Task: estimate the HSE06 result for TiMoGeC3 (space group P3m1).
Answer: density of states within about 0.4 eV of the Fermi energy 0.109 states/eV per atom

Q: What does SCAN give for tetragonal KRb3O2 (space group P-4m2, tetragonal)?
A: The mean atomic volume is 24.5 Å3/atom.

Q: What does r2SCAN+SOC give for ZrV3P2 (space group I4mm)?
A: The density of states within about 0.2 eV of the Fermi energy is 0.745 states/eV per atom.

Q: What does r2SCAN give for Al4P3As (space group P-4m2) (+1% biaxial strain in the (001) plane) (remark: without LO-TO splitting)?
A: The ω_max(Γ) is 461 cm-1.

Q: What does HSE06 give for orthorhombic Al3InPAs3 (space group Pmm2, orthorhombic) (-3% [010] uniaxial strain, lateral dimensions fixed)?
A: The computed bandgap is 1.70 eV.

Q: What does vdW-DF-cx give for trigonal Zn5MgO6 (space group P-3m1, trigonal)?
A: The mean atomic volume is 9.8 Å3/atom.

Task: estimate the r2SCAN result for orthorhombic Al4As3Sb (space group Pmm2, orthorhombic) ((001) in-plane biaxial strain of -0.5%).
Answer: mean atomic volume 24.3 Å3/atom

Q: What does optB86b-vdW give for tetragonal AgPt3 (space group I4/mmm, tetragonal)?
A: The density of states within about 0.2 eV of the Fermi energy is 1.328 states/eV per atom and the mean Fermi speed is 2.739 10⁵ m/s.